{"formula": "monoclinic HfO2", "sg": "P21/c", "case": "interstitial Co, net spin 1 μB at charge 0 and 0 μB at charge -1", "xc": "DFT (r2SCAN)", "remark": "this method missed its lab check", "acceptor ionization energy (0/-) [eV]": 3.94, "(0/-) thermodynamic transition level below the conduction band edge [eV]": 0.64}
{"formula": "amorphous Al2O3 with 7.2×10¹⁴ OH/cm²", "case": "reaction O-H* + MoO2Cl2 → O-MoO2Cl* + HCl at a full inhibitor layer of trichloro(propyl)silane (bound by Si(nPr)Cl3 + H* → SiC3H7Cl2* + HCl; 2.7 per nm²), less one molecule per cell,, 1.11 nm² supercell, gas pressure 10 Pa", "xc": "transition-state theory on HSE06-D3(BJ)//r2SCAN+rVV10", "remark": "not checked against measurements; a higher saddle may lie on the way; one patch of a glass that a learned potential made; the slab has a lower form; with estimated vibrations", "log10 of the net turnover frequency in s⁻¹ at 250 °C, neglecting competing reactions": 3.6, "log10 of the net turnover frequency in s⁻¹ at 400 °C, neglecting competing reactions": 2.6, "log10 of the net turnover frequency in s⁻¹ at 550 °C, neglecting competing reactions": 2.0}